Simulation summary

formula; symmetry; system; theory; result
barium stannate (BaSnO3); R-3, #148; -; SevenNet-l3i5+D3(BJ) (machine-learned potential); formation energy -2.23 eV per atom
Ca2AuCu intermetallic; P4/mmm, #123; zinc replacing copper (ZnCu), 1 in every 8 substituted; r2SCAN+SOC; density of states within about 0.4 eV of the Fermi energy 0.594 states/eV per atom